Simulation summary

compound  space group  theory  result
TiBiSb  Fmmm  r²SCAN  magnitude of the Bi quadrupole coupling constant 507 MHz; highest nuclear quadrupole resonance frequency of bismuth 84.5 MHz; principal EFG component V_zz at the Sb site -19.6 ×10²¹ V/m²; EFG asymmetry (Sb) 0.82; magnitude of the Sb quadrupole coupling constant 257 MHz; highest nuclear quadrupole resonance frequency of antimony 70.0 MHz
LaMnO4  P21/c  r2SCAN+U  magnitude of the Mn quadrupole coupling constant 31.4 MHz; highest nuclear quadrupole resonance frequency of manganese 8.90 MHz